{"compound": "Sc3PdNi2", "space_group": "P4/mmm", "method": "DFT-HSE06", "computed band gap [eV]": 0.0}
{"compound": "BaIn2Te4", "space_group": "P4/nbm", "method": "PBEsol+D3(BJ)", "computed band gap [eV]": 0.8}